1. Sc5Ni (space group C2/m): r²SCAN Sc 3d PDOS per atom integrated over occupied states 1.9, occupied Sc 3d band center relative to the Fermi level -1.16 eV, Ni 3d PDOS per atom integrated over occupied states 8.8, occupied Ni 3d band center relative to the Fermi level -2.28 eV
2. MgVZn6 (space group P4/mmm): r²SCAN V 3d PDOS per atom integrated over occupied states 4.3, occupied V 3d band center relative to the Fermi level -1.38 eV, Zn 3d PDOS per atom integrated over occupied states 10, occupied Zn 3d band center relative to the Fermi level -7.59 eV
3. monoclinic AgRb2CsF6 (space group P21/c): r²SCAN F 2p PDOS per atom integrated over occupied states 5.7, normalized first moment of the occupied F 2p projected density of states about the VBM -2.07 eV
4. romarchite (SnO): r²SCAN+rVV10 Sn 5s PDOS per atom integrated over occupied states 1.5, occupied Sn 5s band center relative to the Fermi level -5.96 eV, Sn 5p PDOS per atom integrated over occupied states 1.3, occupied Sn 5p band center relative to the Fermi level -4.59 eV, O 2p PDOS per atom integrated over occupied states 5.0, occupied O 2p band center relative to the Fermi level -5.29 eV
5. PbZr2O2 (space group I4/mmm): r²SCAN Pb 6s PDOS per atom integrated over occupied states 1.5, occupied Pb 6s band center relative to the Fermi level -9.13 eV, Pb 6p PDOS per atom integrated over occupied states 3.1, occupied Pb 6p band center relative to the Fermi level -2.38 eV, Zr 4d PDOS per atom integrated over occupied states 2.3, occupied Zr 4d band center relative to the Fermi level -4.31 eV
6. rhombohedral Sn2Rh4Mn (space group R-3m): r²SCAN Sn 5p PDOS per atom integrated over occupied states 2.6, occupied Sn 5p band center relative to the Fermi level -3.77 eV
7. Cr4GaC2S (space group P-6m2): r²SCAN C 2p PDOS per atom integrated over occupied states 3.4, occupied C 2p band center relative to the Fermi level -4.38 eV, S 3p PDOS per atom integrated over occupied states 4.6, occupied S 3p band center relative to the Fermi level -5.22 eV
8. NiCrSbO6 (space group P42nm): r²SCAN+U Sb 5p PDOS per atom integrated over occupied states 1.0, normalized first moment of the occupied Sb 5p projected density of states about the VBM -5.38 eV, O 2p PDOS per atom integrated over occupied states 4.9, normalized first moment of the occupied O 2p projected density of states about the VBM -3.25 eV